Formula  Space group  Case  Functional  Result
(110)-oriented tetragonal MnIr₂Al₃ surface  P4/mmm, tetragonal  slab thickness = 8.3 Å  PBEsol  work function 4.93 eV
monoclinic Mo₄S₅Te₃  Pm, monoclinic  Sᵢ⁰ defect, simulation box of 24 atoms  HSE06+D3(BJ)  computed widest gap near the Fermi level 0.739 eV; computed gap between filled and empty levels 0.739 eV